First-principles data

transition-state theory on HSE06-D3(BJ)//r²SCAN+rVV10 gives the etch step (*Ge)2(*GeH)Ge(SH) + HF(g) + HF(g) → (*Ge)2(*GeH)GeF + HF(g) + H2S(g) (HF replacing SH, with a second HF as the proton's relay) on Ge(100)-(2×1), with one SH and one H on each dimer, and every SH on the same side of the row (at a site where one Ge atom starts bonded to S at 2.26, Ge at 2.45, Ge at 2.46, Ge at 2.50 Å, 1.28 nm² cell) (remark: r2SCAN+rVV10 missed its lab check on barriers; the products lie above the transition state) a base-10 logarithm of the forward rate constant in s⁻¹ at 25 °C, with the adsorbed state as the initial state of -4.3, a base-10 logarithm of the forward rate constant in s⁻¹ at 250 °C, with the adsorbed state as the initial state of 2.7 and a base-10 logarithm of the forward rate constant in s⁻¹ at 600 °C, with the adsorbed state as the initial state of 6.5.
transition-state theory on HSE06-D3(BJ)//r²SCAN+rVV10 gives the etch step (*N)SnF3 + HCl(g) → *NH + SnClF3(g) (HCl breaking the last Sn-N back bond; once the site has reacted with 2 HF; Sn in place of the reacting Si atom; the site also has a dative bond to *NH; the site also has a dative bond to *NH2) on (0001) face of beta-Si3N4 carrying 6.0 NH2 and 6.0 NH groups per square nanometer (periodic slab with a lateral area of 1.50 nm²) (remark: r2SCAN+rVV10 missed its lab check on barriers; a higher saddle may lie on the way; a proton is already shared or passed in the adsorbed state; the products lie above the transition state; the saddle covers only a later part of the step) a log10 of the forward rate constant (s⁻¹) at 25 °C, starting from the adsorbed reactant of -10.5, a log10 of the forward rate constant (s⁻¹) at 250 °C, starting from the adsorbed reactant of -0.5 and a log10 of the forward rate constant (s⁻¹) at 600 °C, starting from the adsorbed reactant of 4.9.
transition-state theory on HSE06-D3(BJ)//r²SCAN+rVV10 gives the reaction PCl3(g) → PCl2* + Cl* (dissociative adsorption; PCl2 goes to the Si adatom and Cl to the Si rest atom) at an adatom and the nearest rest atom (bare Si and bare Si) on clean Si(111)-2×2 adatom surface (1.54 nm² slab cell) (remark: r2SCAN+rVV10 missed its lab check on barriers) a base-10 logarithm of the rate constant (s⁻¹) at 800 °C, with the adsorbed state as the initial state of 10.3 and a base-10 logarithm of the rate constant (s⁻¹) at 1000 °C, with the adsorbed state as the initial state of 10.5.
transition-state theory on r²SCAN+rVV10 gives the reaction O-H* + O-AlBr2* → (O)2AlBr* + HBr (later ligand exchange; following O-H* + AlBr3 → O-AlBr2* + HBr; the grafted Al is bonded to one O and one OH of the surface) on OH-terminated amorphous SiO2 (4.1 OH/nm²) (1.45 nm² slab cell) (remark: this method missed its lab check on barriers; one patch of a glass that a learned potential made; the products lie above the transition state) a log10 of the rate constant in s⁻¹ at 100 °C of -3.9, a log10 of the rate constant in s⁻¹ at 200 °C of -0.2, a log10 of the rate constant in s⁻¹ at 300 °C of 2.2 and a log10 of the rate constant in s⁻¹ at 400 °C of 3.9.
transition-state theory on r²SCAN+rVV10 gives the etch step (*NH)2(*O)Si(OH) + HF(g) + HF(g) → (*NH)(*O)SiF(OH) + *NH2 + HF(g) (HF breaking the Si-N back bond, with a second HF as the proton's relay) on amorphous Si2N2O with 1.7 NH2, 3.4 OH and 3.4 NH per nm² (at the Si that starts bonded to O at 1.62, O at 1.66, N at 1.70 and N at 1.73 Å, whose 1.73 Å bond breaks, 1.18 nm² cell) (remark: this method missed its lab check on barriers; a higher saddle may lie on the way; its edge-sharing tetrahedra may be unusually reactive; one patch of a glass that a learned potential made; one site of one small amorphous model; the surface is metastable, as it has a lower form) a log10 of the forward rate constant (s⁻¹) at 25 °C, starting from the adsorbed reactant of -3.8, a log10 of the forward rate constant (s⁻¹) at 250 °C, starting from the adsorbed reactant of 3.3 and a log10 of the forward rate constant (s⁻¹) at 600 °C, starting from the adsorbed reactant of 7.2.